Within r²SCAN+rVV10, the reaction PHC(CH3)3* → PH* + H* + CH2C(CH3)2(g) (β-hydride elimination; the group's β H atom goes to a surface Si atom that is three or more bonds from its site) at the two atoms of one dimer (Si-PHC(CH3)3 and Si-H) on otherwise unpassivated Si(001)-(2×1) (2.36 nm² surface cell) (remark: not checked against measurements; the surface rearranged as it relaxed) is found to have a barrier height of 1.75 eV and a reverse activation barrier measured from the adsorbed final state of 1.39 eV.